Simulation summary

compound  symmetry  system  theory  remark  result
Zn₃Cd₂Mg₃O₈  Pm, No. 6  neutral magnesium vacancy (site 3 of 3), 32 atoms/cell  HISS  -  computed gap between filled and empty levels 1.547 eV; net spin moment of the cell 2 μB; largest spin moment on one atom 0.632 μB
(0001) Mo₂Ta₅ surface  R3̄m, No. 166  d_slab = 19.5 Å  DFT (LDA)  -  work function 3.93 eV
(100) Ag₂Ca₄Sr surface  P2₁/m, No. 11  d_slab = 7.7 Å  hybrid DFT (HSE06)  -  density of states within about 0.2 eV of the Fermi level 0.614 states/eV per atom
YZr3  P63/mmc  (0001) surface, 10.4 Å film  DFT (r2SCAN)  -  density of states within about 0.2 eV of the Fermi level 1.209 states/eV per atom
Cr2Rh9Co  P4/mmm  Ni substituting for Co, 1 in 4  DFT (PBEsol)  -  density of states within about 0.4 eV of the Fermi level 1.151 states/eV per atom; spin polarisation near the Fermi level 9.79 %; net spin moment of the cell 12.89 μB; largest spin moment on one atom 1.580 μB
GaInAuCa  C2/m, No. 12  -  DFT (PBEsol)  -  density of states within about 0.2 eV of the Fermi level 0.315 states/eV per atom; shear modulus (Hill average) 39.39 GPa; Young's modulus (Hill average) 99.39 GPa; Poisson's ratio (Hill average) 0.262; longitudinal speed of sound in a polycrystal 3.836 km/s; transverse speed of sound in a polycrystal 2.179 km/s
CuRhSr₂O₆  -  (100) surface slab, ca. 10 Å thick, outermost oxygen exchanged for nitrogen  HISS  -  net moment 0.30 μB/atom
Ti2SnPtSe8  C2/m  -  HSE06+D3  -  computed band gap 0.62 eV
In₄SrBaP₄  P2/m, No. 10  -  hybrid DFT (HSE06)  -  computed band gap 0.69 eV
CsB₃H₃  Fm3̄m, No. 225  silicon-for-boron substitution, 1 in every 24 substituted  rSCAN  doubtful: it includes the strain energy of another functional's geometry  substitution energy 3.80 eV
pyrite iridium(IV) oxide  -  hydrogen-for-oxygen substitution, 6.25% H-doped  SCAN+rVV10  -  density of states within about 0.4 eV of the Fermi level 0.556 states/eV per atom
Ga₄Cu₃IrSr₂  P4̄m2, No. 115  neutral strontium vacancy, 30 atoms/cell  DFT (r2SCAN)  -  density of states within about 0.4 eV of the Fermi level 0.491 states/eV per atom
GaBPSb  Cm, No. 8  sulfur-for-antimony substitution (site 3 of 3), 1 in every 6 substituted  DFT (r2SCAN)  -  density of states within about 0.4 eV of the Fermi level 0.143 states/eV per atom
AgBSe2  I-42d  (110) surface, 8.0 Å film  PET-MAD-S 1.6+D3(BJ) (machine-learned potential)  -  surface energy 0.36 J/m2
(112̄0) HgCdMg₂Se₄ surface  P3m1, No. 156  d_slab = 10.7 Å  DFT (PBEsol)  -  electron affinity 4.30 eV
(001) ScSmSi surface  I4/mmm, No. 139  d_slab = 7.8 Å  DFT (PBEsol)  -  net moment 1.98 μB/atom